Computed values

According to rev-vdW-DF2, a sheet of Hf2Se6Ta (C2/m, #12) (2L) has an average DOS within approximately ±0.2 eV of the Fermi level of 0.319 states/eV per atom.
At the MACE-MPA-0+D3(BJ) (machine-learned potential) level, MgAg2SiS4 (I-42m) shows a G_VRH of 12.37 GPa, a Hill Young's modulus E_H of 34.85 GPa, a C11 of 74.29 GPa, a C12 of 58.74 GPa, a C13 of 57.23 GPa and a C33 of 74.98 GPa.
At the r²SCAN+SOC level, MoN6Sc5 (010) (C2/m, #12) (t_film = 4.7 Å) shows a work function Φ of 2.34 eV.
At the HSE06 level, Na substituting for Rb in Rb2CdFCl3 (Immm) (1 in 10) (remark: doubtful: it includes the strain energy of another functional's geometry) shows a substitutional energy of 0.74 eV.
At the PBEsol level, the (100) surface of CuZrF6 (C2/m) (8.6 Å film) shows a work function Φ of 7.80 eV.
According to r2SCAN, MnPt2Zn8 (010) (Immm, #71) (t_film = 10.5 Å) (remark: not the ground state) has an average DOS within approximately ±0.2 eV of the Fermi level of 0.333 states/eV per atom and a largest single-site spin moment (m_max) of 4.108 μ_B.
At the LDA level, neutral boron in an interstitial position (B_i) in AgMg2Y (Cmcm, #63) (32-atom host supercell) shows an average DOS within approximately ±0.4 eV of the Fermi level of 0.630 states/eV per atom.
At the HSE06 level, a neutral nitrogen monovacancy (VN) (next to 2 Ge and 2 Si) in ordered Sn0.5GeSi1.5N4 (Imm2, #44) (28-atom host supercell) shows a theoretical E_gap (HOMO-LUMO) of 0.000 eV.
According to PBEsol, Al5Ni2RuTi2 (P4/mmm, #123) has a bulk modulus B of 146 GPa.
At the PBEsol level, IrSn4 (P4/nbm, #125) shows an average DOS within approximately ±0.2 eV of the Fermi level of 0.341 states/eV per atom.
At the HSE06 level, arsenic substituting for sulfur (AsS) (next to 5 Pb and 1 Sn) in Pb3S3Sn2Te2 (Cm, #8) (substitution level 1/9) shows a theoretical widest DOS gap near the Fermi level E_F of 0.599 eV and a theoretical E_gap (HOMO-LUMO) of 0.000 eV.
At the PBEsol level, neutral antisite niobium on the hafnium sublattice (NbHf) (site 2 of 2) in ordered Hf1.5Zr0.5NbN3 (P-6m2, #187) (48 atoms per supercell, pure elements as reference) shows an energy of formation of 1.20 eV.
At the LDA level, Cr3CsRb2Se6 (Cm, #8) shows a hole effective mass m_h* harmonically averaged over directions of 1.634 m0 and a largest single-site spin moment (m_max) of 3.338 μ_B.
According to r2SCAN, Cu2MnNi (100) (I-4m2, #119) (t_film = 7.2 Å) has an average DOS within approximately ±0.2 eV of the Fermi level of 0.386 states/eV per atom, a spin polarization around the Fermi energy of -17.26 % and a largest single-site spin moment (m_max) of 4.197 μ_B.
According to SevenNet-l3i5 (machine-learned potential), neutral antisite nickel on the silver sublattice (NiAg) in AgAl3Ni2 (P3m1, #156) (24 atoms per supercell, pure elements as reference) has an energy of formation of -0.03 eV.
According to r²SCAN+rVV10, the (10-10) surface of FePt2 (P-62m) (12.7 Å film) (remark: doubtful: it includes the strain energy of another functional's geometry) has a surface energy of 2.27 J m-2.